First-principles data

Within r2SCAN+rVV10, a (110)-oriented B2 ruthenium aluminide surface [Pm-3m, cubic] (16.8 Å film) is found to have a work function of 4.86 eV.
The neutral V(Hf) defect in HfTa2NbC4 [I4/mmm, tetragonal] (32-atom cell, from the pure elements) was studied in PBEsol, where its formation enthalpy equals 6.12 eV.
Within PBE+D3(BJ), a (11-20)-oriented Al2CTe surface [R3m, rhombohedral] (9.1 Å film) is found to have an E_vac − E_VBM of 4.40 eV.
Within r²SCAN, the neutral V(Sn) defect (site 1 of 2) in SnSiGe2 [R3m, rhombohedral] (32-atom cell) is found to have an average DOS within approximately ±0.4 eV of the Fermi level of 0.218 states/eV per atom.